Calculated properties

formula	system	theory	remark	As 3d BE shift vs. pristine crystal [eV]
GaAs	interstitial Li (Li_i), charge +1, atom: As with 4 Ga at 2.48 to 2.50 Å and 1 Li at 2.50 Å, 2.5 Å from the defect	HSE06 ΔSCF on r2SCAN geometries	such values missed their lab check; one k-point can split like atoms by about 0.3 eV	0.35